Calculated properties

| Crystal | Space group | Case | Theory | Remark | Result | measured |
|---|---|---|---|---|---|---|
| monoclinic potassium manganese trichloride | P2₁/m, #11 | - | HSE06 | not the ground state | theoretical largest spacing between adjacent energy levels near the Fermi level 4.910 eV; theoretical energy separation between the highest filled and lowest empty states 4.910 eV; largest atomic spin magnetic moment 4.494 μB | KMnCl3 (α, Pnma): ordered moment 4.6 μB (for Mn) |
| MgTiTa2O8 | C2 | neutral Ta vacancy (8-fold site), 48-atom cell, from the pure elements | r2SCAN | - | formation energy E_f 17.29 eV | - |
| trigonal SrAuSi | P3m1, #156 | neutral Si vacancy (VSi), supercell size: 54 atoms, reference: pure elements | PBEsol | - | formation energy E_f 1.28 eV | - |
| tetragonal ordered In₀.₈₇₅Ga₀.₁₂₅As | I4̄m2, #119 | Zn substitutional on In (ZnIn) (site 3 of 3), 1 out of 14 | PBEsol | - | substitution energy 0.46 eV | - |
| (101)-oriented tetragonal dichromium boride surface | - | t_film = 11.4 Å | r2SCAN | - | surface energy σ 3.67 J/m2 | - |
| triclinic Mg₂Zn₄S₅Se | P1, #1 | - | PBEsol | - | mean atomic volume 20.8 Å³ per atom | - |
| beta-gallium monosulfide | - | B substitutional on Ga (BGa), 1 out of 16 | rev-vdW-DF2 | - | substitution energy 1.45 eV | - |
| (010)-oriented triclinic Pb₅Sn₂S₇ surface | P1̄, #2 | t_film = 13.0 Å | r2SCAN | doubtful: it includes the strain energy of another functional's geometry | surface energy σ 0.19 J/m2 | - |
| trigonal Ca₃ZnAl₃Sn₂ | P31m, #157 | - | r2SCAN | - | mean density of states in a window of roughly ±0.4 eV centred on E_F 0.303 states/eV per atom | - |
| (110)-oriented monoclinic CaAuInGa surface | C2/m, #12 | t_film = 8.2 Å | LDA | - | workfunction 3.32 eV | - |
| (100)-oriented tetragonal ordered MgS₀.₈Se₀.₂ surface | I4/mmm, #139 | t_film = 3.7 Å | PBEsol | - | ionization potential 5.07 eV | - |
| orthorhombic Mg₆Ga₅Al | Immm, #71 | - | MACE-MPA-0 (machine-learned potential) | - | lowest q = 0 optical phonon frequency ν_opt (minus sign if imaginary) 55.80 cm⁻¹ | - |